Task: estimate the r2SCAN result for Cd2MgO3 (space group Cmc2_1).
Answer: largest ωLO among the polar modes 601 1/cm

Task: estimate the r2SCAN result for PbFCl-type NdSF.
Answer: largest ωLO among the polar modes 409 1/cm

Q: What does r2SCAN and r2SCAN+rVV10 give for LuNaCl4 (space group Pbcn)?
A: The largest ωLO among the polar modes is 305 1/cm.

Task: estimate the r2SCAN result for ZnDyPO (space group R-3m).
Answer: largest ωLO among the polar modes 568 1/cm